DFT results

InP (F-43m) with Bi replacing 3.12% of the P atoms (6.1×10²⁰ cm⁻³), neutral dopants in a periodic supercell, lattice constants fixed at the undoped r2SCAN+rVV10 values, without SOC by LAK on r²SCAN geometries (remark: not checked against measurements) -> band velocity relative to the undoped band's (corrected for the array's band folding, conduction band, at the level that one electron per dopant would reach) 1.01, spectral weight kept by the unfolded band (conduction band, at the level that one electron per dopant would reach) 96 %, share of the band on Bi (conduction band, at the level that one electron per dopant would reach) 0.7 %, share of the band on the replaced atom before doping (conduction band, at the level that one electron per dopant would reach) 1.3 %
GaAs (F-43m) with Zn on 6.25% of the Ga sites (1.4×10²¹ cm⁻³), periodic array of neutral dopants, at the undoped r2SCAN lattice, no spin-orbit coupling by r2SCAN (remark: not checked against measurements) -> band velocity relative to the undoped band's (corrected for the array's band folding, at the Fermi surface) 0.99, spectral weight kept by the unfolded band (at the Fermi surface) 89 %, share of the band on Zn (at the Fermi surface) 4.2 %, share of the band on the replaced atom before doping (at the Fermi surface) 1.8 %
ZnO:In (P63mc, [In] = 2.6×10²¹ cm⁻³, 6.25% of Zn sites), regularly spaced neutral dopants, constrained to the pristine r2SCAN cell, no SO coupling by HSE06 on r²SCAN geometries (remark: not checked against measurements) -> band velocity relative to the undoped band's (corrected for the array's band folding, at the Fermi surface) 1.01, spectral weight kept by the unfolded band (at the Fermi surface) 87 %, share of the band on In (at the Fermi surface) 15 %, share of the band on the replaced atom before doping (at the Fermi surface) 2.7 %
Cl-substituted In₂O₃ (Ia-3, 4.17% of the O sublattice, dopant concentration 1.9×10²¹ cm⁻³), regularly spaced neutral dopants, constrained to the pristine r2SCAN cell, no SO coupling by LAK on r²SCAN geometries (remark: not checked against measurements) -> band velocity relative to the undoped band's (corrected for the array's band folding, at the Fermi surface) 0.99, spectral weight kept by the unfolded band (at the Fermi surface) 96 %, share of the band on Cl (at the Fermi surface) 1.8 %, share of the band on the replaced atom before doping (at the Fermi surface) 1.9 %
arsenic-doped 4H-SiC (P6_3mc) containing 1.3×10²¹ cm⁻³ of substitutional As_C (2.78% of that sublattice), neutral dopant in a periodic supercell, hexagonal site with 4 Si neighbors, undoped r2SCAN lattice parameters, 3m site symmetry, without SOC by TASK on r²SCAN geometries (remark: not checked against measurements; another form is close in energy, and other methods may prefer it) -> band velocity relative to the undoped band's (corrected for the array's band folding, at the Fermi surface) 0.99, spectral weight kept by the unfolded band (at the Fermi surface) 83 %, share of the band on As (at the Fermi surface) 2.8 %, share of the band on the replaced atom before doping (at the Fermi surface) 0.7 %
GaAs (F-43m) with Ge replacing 1.56% of the Ga atoms (3.4×10²⁰ cm⁻³), regularly spaced neutral dopants, constrained to the pristine r2SCAN cell, no SO coupling by LAK on r²SCAN geometries (remark: not checked against measurements) -> band velocity relative to the undoped band's (corrected for the array's band folding, at the Fermi surface) 0.99, spectral weight kept by the unfolded band (at the Fermi surface) 98 %, share of the band on Ge (at the Fermi surface) 6.7 %, share of the band on the replaced atom before doping (at the Fermi surface) 0.9 %
GaN (space group P6_3mc) doped with 9.2×10²⁰ cm⁻³ of Zn replacing 2.08% of the Ga atoms, regularly spaced neutral dopants, constrained to the pristine r2SCAN cell, no SO coupling by TASK on r²SCAN geometries (remark: not checked against measurements) -> band velocity relative to the undoped band's (corrected for the array's band folding, at the Fermi surface) 0.89, spectral weight kept by the unfolded band (at the Fermi surface) 74 %, share of the band on Zn (at the Fermi surface) 6.4 %, share of the band on the replaced atom before doping (at the Fermi surface) 0.5 %
boron-doped 4H-SiC (P6_3mc) containing 3.0×10²¹ cm⁻³ of substitutional B_Si (6.25% of that sublattice), neutral dopant in a periodic supercell, hexagonal site with 4 C neighbors, undoped r2SCAN lattice parameters, 3m site symmetry, without SOC by LAK on r²SCAN geometries (remark: not checked against measurements; another form is close in energy, and other methods may prefer it) -> band velocity relative to the undoped band's (corrected for the array's band folding, at the Fermi surface) 0.98, spectral weight kept by the unfolded band (at the Fermi surface) 81 %, share of the band on B (at the Fermi surface) 4.3 %, share of the band on the replaced atom before doping (at the Fermi surface) 1.8 %
SiGe (F-43m) with N replacing 0.926% of the Si atoms (2.2×10²⁰ cm⁻³), ordered-alloy model without spin-orbit coupling, periodic arrangement of neutral dopant atoms, undoped bulk r2SCAN cell dimensions by r2SCAN (remark: not checked against measurements) -> band velocity relative to the undoped band's (corrected for the array's band folding, conduction band, at the level that one electron per dopant would reach) 0.96, spectral weight kept by the unfolded band (conduction band, at the level that one electron per dopant would reach) 96 %, share of the band on N (conduction band, at the level that one electron per dopant would reach) 0.9 %, share of the band on the replaced atom before doping (conduction band, at the level that one electron per dopant would reach) 0.4 %
C-doped Ge (Fd-3m, 6.8×10²⁰ cm⁻³, 1.56 at.% substitutional C), periodic dopants in the neutral charge state, undoped r2SCAN lattice vectors, spin-orbit effects omitted, bottom of the conduction band taken at L by HSE06 on r²SCAN geometries (remark: not checked against measurements) -> band velocity relative to the undoped band's (corrected for the array's band folding, conduction band, at the level that one electron per dopant would reach) 0.90, spectral weight kept by the unfolded band (conduction band, at the level that one electron per dopant would reach) 75 %, share of the band on C (conduction band, at the level that one electron per dopant would reach) 5.5 %, share of the band on the replaced atom before doping (conduction band, at the level that one electron per dopant would reach) 1.6 %
InP (F-43m) with C on 3.7% of the P sites (7.3×10²⁰ cm⁻³), periodic array of neutral dopants, at the undoped r2SCAN+rVV10 lattice, no spin-orbit coupling by r2SCAN (remark: not checked against measurements) -> band velocity relative to the undoped band's (corrected for the array's band folding, at the Fermi surface) 0.97, spectral weight kept by the unfolded band (at the Fermi surface) 98 %, share of the band on C (at the Fermi surface) 3.2 %, share of the band on the replaced atom before doping (at the Fermi surface) 2.7 %
GaN:Ge (P63mc, [Ge] = 1.2×10²¹ cm⁻³, 2.78% of Ga sites), regularly spaced neutral dopants, constrained to the pristine r2SCAN cell, no SO coupling by r2SCAN (remark: not checked against measurements) -> band velocity relative to the undoped band's (corrected for the array's band folding, at the Fermi surface) 1, spectral weight kept by the unfolded band (at the Fermi surface) 96 %, share of the band on Ge (at the Fermi surface) 3.0 %, share of the band on the replaced atom before doping (at the Fermi surface) 1.0 %
2H-WS2 (P63/mmc) with As on 1% of the S sites (3.7×10²⁰ cm⁻³), bulk layered crystal, periodic array of neutral dopants, at the undoped r2SCAN+rVV10 lattice, no spin-orbit coupling by r²SCAN on r²SCAN+rVV10 geometries (remark: not checked against measurements) -> band velocity relative to the undoped band's (corrected for the array's band folding, at the Fermi surface) 0.97, spectral weight kept by the unfolded band (at the Fermi surface) 91 %, share of the band on As (at the Fermi surface) 2.1 %, share of the band on the replaced atom before doping (at the Fermi surface) 0.3 %
Ga-substituted Si₃Ge (P-4m2, 12.5% of the Ge sublattice, dopant concentration 1.5×10²¹ cm⁻³), ordered-alloy model without spin-orbit coupling, periodic arrangement of neutral dopant atoms, undoped bulk r2SCAN cell dimensions by HSE06 on r²SCAN geometries (remark: not checked against measurements) -> band velocity relative to the undoped band's (corrected for the array's band folding, at the Fermi surface) 1.01, spectral weight kept by the unfolded band (at the Fermi surface) 85 %, share of the band on Ga (at the Fermi surface) 8.9 %, share of the band on the replaced atom before doping (at the Fermi surface) 4.2 %
3C-SiC (F-43m) at a substitutional As doping level of 4.5×10²⁰/cm³ (0.926% of C sites), regularly spaced neutral dopants, constrained to the pristine r2SCAN cell, no SO coupling by r2SCAN (remark: not checked against measurements) -> band velocity relative to the undoped band's (corrected for the array's band folding, at the Fermi surface) 1, spectral weight kept by the unfolded band (at the Fermi surface) 90 %, share of the band on As (at the Fermi surface) 1.4 %, share of the band on the replaced atom before doping (at the Fermi surface) 0.3 %
F-43m SiGe with [P_Ge] = 1.5×10²¹ cm⁻³ (6.25% of Ge sites), ordered-alloy model without spin-orbit coupling, periodic arrangement of neutral dopant atoms, undoped bulk r2SCAN cell dimensions by TASK on r²SCAN geometries (remark: not checked against measurements) -> band velocity relative to the undoped band's (corrected for the array's band folding, at the Fermi surface) 0.98, spectral weight kept by the unfolded band (at the Fermi surface) 94 %, share of the band on P (at the Fermi surface) 6.9 %, share of the band on the replaced atom before doping (at the Fermi surface) 3.2 %
SiGe (F-43m) with Sb replacing 0.926% of the Ge atoms (2.2×10²⁰ cm⁻³), ordered-alloy model without spin-orbit coupling, periodic arrangement of neutral dopant atoms, undoped bulk r2SCAN cell dimensions by TASK on r²SCAN geometries (remark: not checked against measurements) -> band velocity relative to the undoped band's (corrected for the array's band folding, at the Fermi surface) 0.97, spectral weight kept by the unfolded band (at the Fermi surface) 97 %, share of the band on Sb (at the Fermi surface) 2.7 %, share of the band on the replaced atom before doping (at the Fermi surface) 0.5 %
InP (F-43m) with Se replacing 1.56% of the P atoms (3.1×10²⁰ cm⁻³), neutral dopants in a periodic supercell, lattice constants fixed at the undoped r2SCAN+rVV10 values, without SOC by r2SCAN (remark: not checked against measurements) -> band velocity relative to the undoped band's (corrected for the array's band folding, at the Fermi surface) 0.98, spectral weight kept by the unfolded band (at the Fermi surface) 98 %, share of the band on Se (at the Fermi surface) 2.4 %, share of the band on the replaced atom before doping (at the Fermi surface) 0.6 %
Ge (Fd-3m) with Bi on 0.463% of the Ge sites (2.0×10²⁰ cm⁻³), periodic array of neutral dopants, at the undoped r2SCAN lattice, no spin-orbit coupling, conduction band edge taken at L by LAK on r²SCAN geometries (remark: not checked against measurements) -> band velocity relative to the undoped band's (corrected for the array's band folding, at the Fermi surface) 0.94, spectral weight kept by the unfolded band (at the Fermi surface) 87 %, share of the band on Bi (at the Fermi surface) 3.5 %, share of the band on the replaced atom before doping (at the Fermi surface) 0.5 %
InAs (F-43m) with Cd replacing 1.56% of the In atoms (2.8×10²⁰ cm⁻³), neutral dopants in a periodic supercell, lattice constants fixed at the undoped r2SCAN+rVV10 values, without SOC by LAK on r²SCAN geometries (remark: not checked against measurements) -> band velocity relative to the undoped band's (corrected for the array's band folding, at the Fermi surface) 0.97, spectral weight kept by the unfolded band (at the Fermi surface) 93 %, share of the band on Cd (at the Fermi surface) 1.8 %, share of the band on the replaced atom before doping (at the Fermi surface) 0.4 %
Sn-doped Ge (Fd-3m, 6.8×10²⁰ cm⁻³, 1.56 at.% substitutional Sn), periodic dopants in the neutral charge state, undoped r2SCAN lattice vectors, spin-orbit effects omitted, bottom of the conduction band taken at L by TASK on r²SCAN geometries (remark: not checked against measurements) -> band velocity relative to the undoped band's (corrected for the array's band folding, conduction band, at the level that one electron per dopant would reach) 1, spectral weight kept by the unfolded band (conduction band, at the level that one electron per dopant would reach) 97 %, share of the band on Sn (conduction band, at the level that one electron per dopant would reach) 0.8 %, share of the band on the replaced atom before doping (conduction band, at the level that one electron per dopant would reach) 1.6 %
R3m InGaZnO₄ with 25% of the Zn atoms replaced by Ca (3.1×10²¹ cm⁻³), crystalline, separate Ga and Zn layers, periodic dopants (q = 0), undoped r2SCAN cell, w/o SOC by r2SCAN (remark: not checked against measurements) -> band velocity relative to the undoped band's (corrected for the array's band folding, conduction band, at the level that one electron per dopant would reach) 1, spectral weight kept by the unfolded band (conduction band, at the level that one electron per dopant would reach) 94 %, share of the band on Ca (conduction band, at the level that one electron per dopant would reach) 0.6 %, share of the band on the replaced atom before doping (conduction band, at the level that one electron per dopant would reach) 1.9 %
F-43m SiGe with [Al_Si] = 1.5×10²¹ cm⁻³ (6.25% of Si sites), ordered-alloy model without spin-orbit coupling, periodic arrangement of neutral dopant atoms, undoped bulk r2SCAN cell dimensions by TASK on r²SCAN geometries (remark: not checked against measurements) -> band velocity relative to the undoped band's (corrected for the array's band folding, at the Fermi surface) 0.98, spectral weight kept by the unfolded band (at the Fermi surface) 84 %, share of the band on Al (at the Fermi surface) 4.1 %, share of the band on the replaced atom before doping (at the Fermi surface) 2.5 %
InGaZnO4 (R3m) with B on 25% of the In sites (3.1×10²¹ cm⁻³), crystal with Ga and Zn in separate layers, periodic array of neutral dopants, at the undoped r2SCAN lattice, site symmetry m, no spin-orbit coupling by TASK on r²SCAN geometries (remark: not checked against measurements; the host is distorted throughout the cell) -> band velocity relative to the undoped band's (corrected for the array's band folding, conduction band, at the level that one electron per dopant would reach) 0.95, spectral weight kept by the unfolded band (conduction band, at the level that one electron per dopant would reach) 77 %, share of the band on B (conduction band, at the level that one electron per dopant would reach) 0.6 %, share of the band on the replaced atom before doping (conduction band, at the level that one electron per dopant would reach) 5.8 %